We ran r2SCAN+rVV10 on La6NiW2O13Cl5 [P-1] (remark: the magnetic order is undecided) and found that its net moment is 0.04 μB/atom. We ran r²SCAN on the (101) surface of Sr2NiO4 [Pbam] (treated as non-magnetic) (remark: perhaps lowered by a distortion) and found that its surface energy is 0.69 J/m2.